Simulation summary

- trigonal nickel perrhenate in P-3m1, ultrathin sheet, number of layers: 2: HISS electron affinity 4.5 eV
- (100)-oriented tetragonal beryllium cadmium tin arsenide BeCdSn<sub>2</sub>As<sub>4</sub> surface in I-4, 5.8-Å-thick slab: DFT (PBEsol) electron affinity 4.4 eV
- (101)-oriented tetragonal iron indium selenide surface in I-42m, 5.1-Å-thick slab: hybrid DFT (HSE06) (remark: doubtful: this k-mesh is coarse for a metal) electron affinity 4.4 eV
- (100)-oriented tetragonal Rb<sub>5</sub>Cl<sub>4</sub>I surface in I4/mmm, 9.6-Å-thick slab: hybrid DFT (HSE06) electron affinity 1.3 eV
- ZnTe in P6422, (11-20) surface, 5.0 Å film: DFT (PBEsol) electron affinity 3.8 eV [observed: ZnTe (F-43m): electron affinity = 3.5 eV (approximate value)]
- trigonal lithium hafnium bromide Li<sub>2</sub>HfBr<sub>6</sub> in P-31m, ultrathin sheet, number of layers: 2: r2SCAN+D3(BJ) electron affinity 3.8 eV
- rhombohedral Sr<sub>4</sub>HgPb<sub>2</sub> intermetallic in R-3m, (0001) slab, 9.2-Å-thick slab: rev-vdW-DF2 electron affinity 2.4 eV
- (110)-oriented cubic francium potassium arsenide FrK<sub>2</sub>As surface in Fm-3m, 8.8-Å-thick slab: HISS electron affinity 2.3 eV
- (110)-oriented monoclinic LaBrI<sub>2</sub> surface in P2<sub>1</sub>/m, 11.6-Å-thick slab: vdW-DF2 electron affinity 4.7 eV
- (100)-oriented orthorhombic lead cadmium telluride PbCd<sub>4</sub>Te<sub>5</sub> surface in Imm2, 6.9-Å-thick slab: hybrid DFT (HSE06) electron affinity 3.5 eV
- Zn4S3Te in R3m, (11-20) surface, 5.9 Å film: HSE12s+SOC electron affinity 3.2 eV
- orthorhombic diphosphorus trisulfide in Pmn2<sub>1</sub>, ultrathin sheet, number of layers: 2: DFT (r2SCAN) electron affinity 3.6 eV
- (11-20)-oriented trigonal thallium manganese vanadium chloride TlMnVCl<sub>6</sub> surface in P312, 9.5-Å-thick slab: hybrid DFT (HSE06) electron affinity 4.9 eV
- Y2SSe2 in Immm, (010) surface, 11.2 Å film: DFT-LDA electron affinity 4.5 eV
- (110)-oriented chalcopyrite InGaSb<sub>2</sub> surface, 13.4-Å-thick slab: HSE03 electron affinity 3.8 eV
- Mg2Zn3S4Se in Cm, (010) surface, 3.9 Å film: HISS+SOC electron affinity 2.8 eV
- (11-20)-oriented trigonal InB<sub>2</sub>P<sub>2</sub>As surface in P3m1, 7.0-Å-thick slab: HISS (remark: doubtful: this k-mesh is coarse for a metal) electron affinity 4.2 eV
- LiInS2 in Pna21, (100) surface, 3.4 Å film: DFT (PBEsol) electron affinity 3.8 eV
- Y3ScC2Se2 in P3m1, (11-20) surface, 9.1 Å film: r2SCAN+D3(BJ)-ATM electron affinity 3.4 eV
- NaAlP<sub>2</sub>Se<sub>6</sub>, As<sub>P</sub> defect in a sheet, 7.14% As substitution: hybrid DFT (HSE06) electron affinity 3.8 eV
- (101)-oriented tetragonal palladium sulfide surface in P4<sub>2</sub>/mmc, 15.1-Å-thick slab: r2SCAN+rVV10 electron affinity 5.5 eV
- monoclinic TiSn<sub>3</sub>S<sub>7</sub>Se in Pm, ultrathin sheet, number of layers: 2: DFT-LDA electron affinity 6.2 eV
- Rb2CuVS4 in Fddd, (010) surface, 13.2 Å film: hybrid DFT (HSE06) electron affinity 3.1 eV
- (010)-oriented monoclinic calcium tin selenide CaSn<sub>2</sub>Se<sub>3</sub> surface in C2/m, 19.0-Å-thick slab: DFT (PBEsol) electron affinity 4.6 eV